First-principles data

At the PET-OMAD-S (machine-learned potential) level, AuAg3 (space group P6_3/mmc) shows a ΔH_f of -0.03 eV/atom.